Computed values

We ran r2SCAN on the (100) surface of Ba3Ga2O6 (P21/c) and found that its surface energy is 0.39 J/m2.

We ran r2SCAN on the (110) surface of Er3GaS6 (Cmc21) and found that its surface energy is 0.63 J/m2.

We ran r2SCAN on HfZr4O (110) (C2/c) and found that its surface energy is 2.01 J/m2.

When the (001) surface of MgC2 (P42/mnm) is calculated with r2SCAN+rVV10, the surface energy is 0.53 J/m2.